Simulation summary

With MACE-MPA-0 (machine-learned potential), we obtain for Sn5Ge3O8 (P4mm) (P4mm order with 33% unlike pairs) (remark: doubtful: it includes the strain energy of another functional's geometry) an E_rel (reference: P4mm ordering, 50% unlike pairs) of 6.004 meV atom⁻¹.